Calculated properties

## monoclinic Al5Ni2Co2Ru [Cm]
r2SCAN meta-GGA results
minimum interatomic distance: 2.458 angstrom

## monoclinic AuPd8Fe2 [C2/m]
r2SCAN meta-GGA results
minimum interatomic distance: 2.621 angstrom

## monoclinic Ti2Hf2N3 [C2/m]
r2SCAN meta-GGA results
minimum interatomic distance: 2.068 angstrom

## monoclinic Ga2AlLi3O6 [Cm]
HSE06 hybrid DFT results
minimum interatomic distance: 1.676 angstrom

## Sc2Te [C2/m]
GGA-PBEsol results
minimum interatomic distance: 2.862 angstrom

## monoclinic Ag2Au6Mn [C2/m]
r2SCAN meta-GGA results
minimum interatomic distance: 2.850 angstrom

## monoclinic Bi2La4AsN2 [C2/m]
r2SCAN meta-GGA results
minimum interatomic distance: 2.254 angstrom

## MgLa2Pt2Al3 [Cm]
r2SCAN meta-GGA results
minimum interatomic distance: 2.531 angstrom

## monoclinic Cd3Mg2S2Se3 [Cm]
HSE06 hybrid DFT results
minimum interatomic distance: 2.457 angstrom

## monoclinic Ga2Ni5Pt2 [C2/m]
r2SCAN meta-GGA results
minimum interatomic distance: 2.452 angstrom

## monoclinic Sc6N5 [C2/m]
r2SCAN meta-GGA results
minimum interatomic distance: 2.159 angstrom

## K2Na2ThO4 [C2/m]
HSE06 hybrid DFT results
minimum interatomic distance: 2.279 angstrom

## AuSn4Sb2 [C2/m]
r2SCAN meta-GGA results
minimum interatomic distance: 2.675 angstrom

## Zr2NiSi2 [C2/m]
r2SCAN meta-GGA results
minimum interatomic distance: 2.272 angstrom

## monoclinic ZnNi8Co2 [C2/m]
r2SCAN meta-GGA results
minimum interatomic distance: 2.428 angstrom

## monoclinic Ni2Ti3Si4 [C2/m]
r2SCAN meta-GGA results
minimum interatomic distance: 2.175 angstrom